Simulation summary

[r²SCAN] PrPtSb (space group P6_3mc, #186): L* = 74, a* (CIELAB colour) = 2, b* coordinate in CIELAB colour space = 9, CIE 1976 a,b chroma = 9
[r²SCAN] Ta4InSnC2 (space group P-6m2, #187): L* = 74, a* (CIELAB colour) = 2, b* coordinate in CIELAB colour space = 2, CIE 1976 a,b chroma = 3